crystal, space group, case, functional, remark, energy relative to the Cm phase [meV per atom]
moissanite-6H (carborundum), -, -, DFT (PBEsol), doubtful: it includes the strain energy of another functional's geometry, -579.1
2H-germanium carbide, -, -, GFN1-xTB (tight binding), -, -154.0
ZnAl, Pm-3m, -, PET-MAD-S 1.6 (machine-learned potential), -, 110.6
2H-SiGe, -, -, AM05, doubtful: it includes the strain energy of another functional's geometry, 15.58
orthorhombic lanthanum yttriate, "Pnma, orthorhombic", Pnma starting geometry, DFT (PBE), -, -23.92
MgZnO2, "R-3m, rhombohedral", -, DFT (r2SCAN), -, -1.74
Zn2SSe, "P-4m2, tetragonal", -, PET-OMat-S+D3(BJ) (machine-learned potential), -, 3.11
CuZr, "R-3m, rhombohedral", -, WC, doubtful: it includes the strain energy of another functional's geometry, 334.0
SiSn, "P63mc, hexagonal", -, revPBE, -, -201.8